Simulation summary

[PBEsol] InGaO3 (space group Cm), +3.6% biaxial strain in the (001) plane: longest distance from In to its first shell of neighbours = 2.242 Å, strain normal to the (001) plane = -1.871 %
[PBE] In₃P₂As (space group C222, No. 21), +0.5% uniaxial strain along [010]: longest distance from In to its first shell of neighbours = 2.658 Å, mean transverse strain = -0.170 %